DFT results

MgZnO2 (Pmc21), Na on Zn's site, an ordered alloy
functional: HSE
remark: the host's gap may be too narrow; not checked against measurements
transition level above valence band (0/-1): 0.61 eV
transition level below conduction band (0/-1): 3.25 eV

alpha-alumina (R3̄c), complex of a gallium-for-aluminum substitution and hydrogen at an interstitial site, N↑ − N↓ equivalent to 1 μB at q = -2 and 0 μB at q = -3, higher-lying local minimum at q = -3
functional: HISS
remark: the pair isn't bound at some charges; this method missed its lab check
transition level above valence band (-2/-3): 8.82 eV
transition level below conduction band (-2/-3): 0.62 eV